Computed values

formula  system  functional  remark  result
a-SiO2 with an OH site density of 4.1 sites/nm²  reaction O-H* + Si(nBu)(OH)3 → O-Si(nBu)(OH)2* + H2O (Si(nBu)(OH)3 = butyltrihydroxysilane), 1.45 nm² surface unit cell, gas-phase pressure of 10 Pa  transition-state theory on rev-vdW-DF2//r²SCAN+rVV10  this method missed its lab check on sticking probabilities; one patch of a glass that a learned potential made; the slab has a lower form; with estimated vibrations  Arrhenius activation energy of the reaction from the adsorbed state (250 °C) 1.14 eV; log10 of the reverse rate constant in s⁻¹ (250 °C) -1.9; log10 of the reaction probability per collision (250 °C) -7.5
GaN(0001) fully covered by OH and H2O in a 3:1 ratio, one per top Ga site  reaction O-H* + MoCl5 → O-MoCl4* + HCl, 1.05 nm² surface unit cell, gas-phase pressure of 10 Pa  transition-state theory on optB88-vdW//r²SCAN+rVV10  r2SCAN+rVV10 missed its lab check on sticking probabilities; a higher saddle may lie on the way; a lower, reacted state exists; includes a surface proton's move; other bonds change too; the polar slab has an unscreened field; the slab has a lower form  Arrhenius activation energy of the reaction from the adsorbed state (250 °C) 1.10 eV; log10 of the rate constant of the reaction from the adsorbed state in s⁻¹ (250 °C) 1.9